Task: estimate the DFT (r2SCAN) result for the point defect Cd_{Al} (12-fold site) in CaRhAl5 (P4/mmm) (substituted fraction x = 1/20).
Answer: density of electronic states g(E) within roughly 0.4 eV on either side of the Fermi level 0.343 states/eV per atom